First-principles data

Calculations on YZrSn (I4/mmm) with r2SCAN meta-GGA yield a surface energy of the most stable facet and termination of 0.80 J m⁻² and a work function Φ for the most stable facet and termination of 2.73 eV.
With r2SCAN meta-GGA, we obtain for TiAl2Si (I4/mmm, No. 139) a surface energy of the most stable facet and termination of 1.28 J m⁻² and a work function Φ for the most stable facet and termination of 4.26 eV.
With r2SCAN+rVV10, we obtain for TiTa6Re5 (Cmmm) a surface energy of the most stable facet and termination of 2.89 J m⁻² and a work function Φ for the most stable facet and termination of 4.54 eV.
With r2SCAN meta-GGA, we obtain for Pd5Te (C2/m, No. 12) a surface energy of the most stable facet and termination of 0.78 J m⁻² and a work function Φ for the most stable facet and termination of 4.78 eV.
With r2SCAN meta-GGA, we obtain for Y3Cu2Ga (Cmcm, No. 63) a surface energy of the most stable facet and termination of 0.91 J m⁻² and a work function Φ for the most stable facet and termination of 3.09 eV.
With r2SCAN+rVV10, we obtain for Co2ZnGe (Fm-3m, No. 225) a surface energy of the most stable facet and termination of 1.61 J m⁻².
With r2SCAN meta-GGA, we obtain for Y3GaSi3 (Cmcm, No. 63) a surface energy of the most stable facet and termination of 0.99 J m⁻².
Calculations on Fe2Co2Al (I4/mmm, No. 139) with r2SCAN meta-GGA yield a surface energy of the most stable facet and termination of 2.23 J m⁻² and a work function Φ for the most stable facet and termination of 4.72 eV.